{"compound": "orthorhombic FeGa₂", "space_group": "Pmmm", "method": "BLYP", "magnetic moment per atom [μ_B/atom]": 0.00}